Li4Sr3SnGeN6 (space group Cm) by r2SCAN+rVV10 (remark: doubtful: it includes the strain energy of another functional's geometry) → formation energy from the elements -0.73 eV atom⁻¹
MoSnO4 (space group P213) by r²SCAN → formation energy from the elements -1.89 eV atom⁻¹
AlMgY₄Zn₂ (space group R3̄m) by GGA-PBEsol → formation energy from the elements -0.29 eV atom⁻¹
NaGaIn2Br6 (space group R-3) by DFT-LDA → formation energy from the elements -1.20 eV atom⁻¹
In4Ga3As7 (space group R3m) by PET-OMAD-S (machine-learned potential) → formation energy from the elements -0.22 eV atom⁻¹
B₂Pt (space group Pmmn) by DFT-LDA → formation energy from the elements 0.13 eV atom⁻¹
Co₃Cu₂Ge (space group Cmmm) by DFT-LDA (remark: doubtful: it includes the strain energy of another functional's geometry) → formation energy from the elements 0.03 eV atom⁻¹
Cd₃MgS₂Se₂ (space group Fmm2) by PET-OMat-S (machine-learned potential) → formation energy from the elements -0.80 eV atom⁻¹
AsCdSbSn (space group I2₁2₁2₁) by BEEF-vdW (remark: doubtful: it includes the strain energy of another functional's geometry) → formation energy from the elements -0.05 eV atom⁻¹
Cu₃Mg₂S₄Te (space group R3m) by r²SCAN → formation energy from the elements -0.60 eV atom⁻¹
MgHfPt2 (space group Fm-3m) by SCAN+rVV10 → formation energy from the elements -1.22 eV atom⁻¹
Fe₄Sn₃ (space group I4/mmm) by PET-OMat-S (machine-learned potential) → formation energy from the elements 0.13 eV atom⁻¹